Calculated properties

Within PBEsol, HfZrTi2N4O2 (P1) (remark: doubtful: it includes the strain energy of another functional's geometry) is found to have an alloy formation enthalpy from the Cc parent compounds ZrTiN2O and HfTiN2O of 0.432 meV/atom.